Formula	Space group	Case	Method	Remark	a_iso(¹⁷O) [MHz]	Anisotropic part b of the ¹⁷O hyperfine interaction (A∥ = a_iso + 2b) [MHz]	¹⁷O quadrupolar coupling constant CQ [MHz]	Local spin population from Voronoi analysis [electrons]
quartz (SiO2)	P3221	substitutional Mg impurity at the Si site, charge -1, spin 1/2, about C1 symmetry, nucleus: O with 1 Si at 1.57 Å and 1 Mg at 1.88 Å, 2.76 Å from the atom with the most spin	PBEsol on HSE06 geometries	HSE06, which gave the structure, may spread the hole too far	-13.1	-33.2	3.34	0.224